formula  symmetry  method  formation enthalpy [eV/atom]
tetragonal AgBTe<sub>2</sub>  I-42d  PBEsol  0.19